Computed values

According to DFT (r2SCAN), KMgAlAs2 in P21/c has a lattice thermal conductivity along a at 300 K by the Boltzmann equation in r2SCAN of 5.46 W/(m K), a lattice thermal conductivity along b at 300 K by the Boltzmann equation in r2SCAN of 5.11 W/(m K), a lattice thermal conductivity along c at 300 K by the Boltzmann equation in r2SCAN of 1.90 W/(m K), a free path beyond which half of the heat is carried at 300 K by the Boltzmann equation in r2SCAN of 30.8 nm, a mean lattice thermal conductivity with one isotope of each element at 300 K by the Boltzmann equation in r2SCAN of 4.19 W/(m K) and a share of the heat-carrying phonons' scattering that is by four-phonon collisions at 300 K by the Boltzmann equation in r2SCAN of 10.0 %.
At the DFT (r2SCAN) level, BaBi2Sn2(01-18) surface in R-3m shows a surface energy of 0.31 J/m2.
According to DFT (r2SCAN), Fe7O8 in R3m has a volume of 10.0 Å³/atom.
At the vdW-DF-cx level, AsO3Sc in R-3 shows a density of 3.82 g/cm³ and an energy above competing phases of 59 meV/atom.
According to DFT (r2SCAN), Se10Sn4Y9 in Cm has a net moment of 0.00 μB/atom.
According to r²SCAN+U, KNiO2 in C2/m has an energy above competing phases of 14 meV/atom.
According to DFT (r2SCAN), RuSc2Sn in Fm-3m has a volume of 19.1 Å³/atom.
According to AMSET without the carriers' screening of phonons (r²SCAN's bands fitted to HSE06's, with spin-orbit coupling), Li5SrMgBi3 in R3m (temperature: 600, bands: hse06, carriers: electrons, doping: 19) has a mobility of electrons at 600 K by AMSET of 29 cm²/(V s), a mobility of electrons at 600 K by AMSET along the second-best axis of 41 cm²/(V s), a share of polar phonons in the pure crystal's scattering of electrons at 600 K of 90 %, a rate at which polar phonons scatter electrons in the pure crystal at 600 K of 127.3 per ps, a mobility with 10¹⁹ electrons per cm³ at 600 K by AMSET of 27 cm²/(V s) and a conductivity with 10¹⁹ electrons per cm³ at 600 K by AMSET of 47 S/cm.
At the r²SCAN+rVV10 level, Lu4O12Zr3 in P-1 shows a net moment of 0.00 μB/atom.
At the DFT (r2SCAN) level, C4MoTi3 in P63/mmc shows a bulk modulus of 290 GPa.
According to DFT (r2SCAN), Ga4Te11Zn9 in Cm has a bulk modulus of 47 GPa.
According to r²SCAN+rVV10, from the optical spectrum, As2La3Mg2S2 in R-3m has a plasma energy of the free electrons of 3.21 eV.